- (0 1 0) Ba6PtAs2 surface (C2/m), slab thickness = 4.6 Å: PBEsol (remark: doubtful: the gap is so narrow that the bands may be crossed or inverted) theoretical energy band gap 0.09 eV